Computed values

gas-phase dissociative ionization e⁻ + BMe2 → BMe⁺ + CH3 + 2 e⁻ | PBE0-D3(BJ)//ωB97X-D3(BJ) (remark: not checked against measurements) | thermochemical threshold at 0 K 11.98 eV
reaction Rh(CH2CHCH2)(CO)2(g) + 2 N2O(g) → Rh(s) + CO2(g) + C2H2(g) + 2 CO(g) + 3/2 H2(g) + 2 N2(g) | RPBE//rev-vdW-DF2 (remark: this method missed its lab check, putting depositions too far uphill) | electronic reaction energy ΔEr -1.24 eV | reaction free energy ΔG(T = 200 °C, pi = 1 bar for each gas) -4.68 eV | reaction free energy ΔG(T = 300 °C, pi = 1 bar for each gas) -5.29 eV | reaction free energy ΔG(T = 400 °C, pi = 1 bar for each gas) -5.90 eV
clean (0001) surface of ruthenium, reaction Ru(EtCp)2 → C14H17Ru* + H* (by C-H scission; Ru(EtCp)2 = bis(ethylcyclopentadienyl)ruthenium) at a full inhibitor layer of (dimethylamino)trimethylsilane (bound by SiMe3(NMe2) → SiC5H14N* + ½ H2; 1.9 per nm²), 1.57 nm² periodic slab model | optB88-vdW//r²SCAN+rVV10 (remark: not checked against measurements; the inhibitors move aside, over an unknown barrier; the top may be a constrained point on the way into the layer) | transition-state energy relative to the separated reactants -0.46 eV | inhibitor-induced shift in transition-state energy (inhibited minus uninhibited surface, each at its best site) 1.21 eV
InTaS2 (P-6m2) | GGA-PBEsol | lattice parameter a 3.273 angstrom | c-axis lattice parameter 8.724 angstrom
Al2O3 (R-3c), (01-12) surface, corundum-type structure, 17.4 Å slab, relaxed in the 1×1 cell, cut between atomic planes 1.35 Å apart, with O outermost on both sides, for the outermost O atom | r²SCAN | outward displacement from the ideal bulk position -0.05 angstrom | in-plane shift Δr∥ from the bulk lattice site 0.11 angstrom | Bader effective charge Q -1.64 e | nearest O–Al separation 1.773 angstrom
layered hexagonal (held flat) AlN with Li on 4.17% of the cation sites and Ti on 8.33% of the cation sites, stress-free, one quasi-random Al42Ti4Li2N48 cell | r²SCAN+rVV10 | effective coordination number (ECN) of N 4.7 | average bond distance of N to its bonded neighbors 1.953 angstrom
wurtzite Al0.67Sc0.33N with Ti on 2.08% of the cation sites and C on 2.08% of the anion sites, stress-free, one quasi-random Al31Sc16TiCN47 cell | r²SCAN+rVV10 | mean in-plane Born effective charge of N (plane normal to c) -2.78 e | mean Born effective charge of nitrogen parallel to the c axis -2.94 e | mean in-plane Born effective charge of C (plane normal to c) -3.05 e | mean Born effective charge of carbon parallel to the c axis -2.96 e
Si(100)-(2×1), with one OH and one H on each dimer, and every OH on the same side of the row, inhibitor layer of butanethiol (bound by BuSH + OH* → C4H9S* + H2O), 1.18 nm² cell, 0.8 molecules per nm² | r²SCAN+rVV10 (remark: this layer may not form) | energy of the highest occupied electronic state of the slab with respect to the vacuum level -4.84 eV | slab CBM vs. vacuum -3.26 eV
Cl-Ge(111) surface with each top Ge atom singly terminated, etch step (*Ge)3GeCl + H2O(g) → (*Ge)3Ge(OH) + HCl(g) (H2O replacing Cl), lateral cell size: 1.25 nm² | r²SCAN+rVV10 (remark: so low a frequency is only rough) | TS imag. freq. (lower limit) 112 cm^-1
perovskite-type SrTiO3 in which zirconium replaces 1 of the titanium atoms in 4 formula units, epitaxial (001) film, +1% in-plane biaxial strain, P1 symmetry | r²SCAN+rVV10 (remark: not checked against measurements; for one orientation of the dopants) | average length of the bonds to strontium 2.744 angstrom | shortest nearest-neighbour bond length at Sr sites 2.570 angstrom | ECN of Sr 10.4 | maximum displacement of strontium atoms from their ideal sites 0.14 angstrom | average length of the bonds to zirconium 2.074 angstrom | shortest nearest-neighbour bond length at Zr sites 2.051 angstrom
P21/c monoclinic phase of HfO2 with Mn dopants at 6.25% of cation sites and charge-neutralizing O vacancies at 3.12% of sites, fully relaxed, single Hf30Mn2O62 SQS | GGA-PBEsol (remark: not checked against measurements) | relative energy (polar Pca2_1 phase = 0) -55.2 meV per formula unit
β-Si3N4(0001) with 6.0 NH2 and 6.0 NH per nm², surface N atom (bonded to 2 Si, and to Al of the adsorbate; 1.4 Å below the adsorbate-free surface's top heavy atom) beside the adsorbed product of the step N-H* + AlMe3 → N-AlMe2* + CH4, coverage 0.67 per nm² | r²SCAN on r²SCAN+rVV10 geometries (remark: the product may have lower forms) | ground-state q_Bader(N) -2.32 e | final-state Bader charge of N, including the core-hole charge -1.72 e
the reaction AlH3(N(CH3)3)* → AlH3* + N(CH3)3* on Al-terminated θ-CuAl2(001) precovered with 21.9 Cu per nm², 1.46 nm² cell | optB88-vdW//rev-vdW-DF2 (remark: the same calculation in rev-vdW-DF2 missed its lab check on clean surfaces' barriers; the layer has a lower arrangement that the search missed; the barrier may be far too high, as the path may not begin at the reactant's lowest pose; the surface itself rearranges; counts from the reactant's rearranged layer; the top may be too high, as its layer is in a higher form than the reactant's; the layer is metastable) | transition-state energy relative to the gas-phase reactant -0.97 eV | change in transition-state energy from the clean surface, with both energies relative to the gas -0.06 eV
amorphous InGaZnO4 (cooled at 3 K/ps), O atom (neighbours Ga at 1.83 Å (which has 4 O), Zn at 1.92 Å (4 O), Zn at 1.93 Å (4 O)), defect-free, quenched sample 1 | r²SCAN ΔSCF (remark: not checked against measurements; a learned potential made the glass) | oxygen 1s core-level binding energy minus its mean value in the film without defects -0.18 eV
hydrogenated amorphous silicon carbonitride (SiCN:H) with 39% H (modelled as Si36N22C28H54), reaction Si-CH3 + HBr → Si-Br + CH4 of one molecule with one Si-CH3 bond, at one 1.87 Å bond picked for a low transition state, with the attacked Si bonded to 1 N and 3 C, and the leaving C to 3 H and 1 Si at angles of 111°, 111° and 112° to the bond | r²SCAN+rVV10 (remark: the glass is a bond-switching model) | ZPE correction to the energy of the reactant complex (relative to the isolated molecule and pristine glass) 0.05 eV | ΔZPE of reaction (free gas + empty glass → reacted glass + gas-phase by-product) 0.09 eV
Si–Si bond rupture on H₂O attack in aqueous medium (silicon represented by the cluster SiH2(SiH3)–SiH3), direct pathway with no adduct intermediate, in pure water, 3 extra water molecules treated explicitly | PBE0-D3(BJ)/SMD//B3LYP-D4 (remark: this method missed its lab check; the change with temperature is unreliable) | log10 of the per-bond transition state theory rate in s⁻¹ at 80 °C in pure H2O -7.4 | log10 of the per-bond transition state theory rate in s⁻¹ at 160 °C in pure H2O -5.0